| Crystal | System | Method | Remark | Result |
|---|---|---|---|---|
| Si(SiH₃)F₂⁺ → SiH₃⁺ + SiF₂ (gas phase) | - | ωB97M-V//ωB97X-D3(BJ) | not checked against measurements | E_diss at 0 K 1.69 eV |
| amorphous Al₂O₃ film surface with an areal OH density of 7.2/nm² | reaction WF6 → WF5* + F* at a full inhibitor layer of bis(dimethylamino)dimethylsilane (bound by SiMe2(NMe2)2 + H* → SiC4H12N* + C2H7N; 1.8 per nm²), lateral cell area 1.11 nm², under 10 Pa of gas | transition-state theory on r²SCAN+rVV10 | not checked against measurements; from a constrained structure, not a true saddle; one patch of a glass that a learned potential made; other bonds change too; the slab has a lower form; the top may be a constrained point on the way into the layer; with estimated vibrations | kB T² d ln k/dT for the reaction from the adsorbed state at 400 °C 0.23 eV; log₁₀ of the Arrhenius prefactor for the surface reaction starting from the adsorbed state, in s⁻¹, at 400 °C 11.8; log10 of the rate constant from the adsorbed state in s⁻¹ at 400 °C 10.1; log10 of the reaction probability per surface collision at 400 °C -3.6 |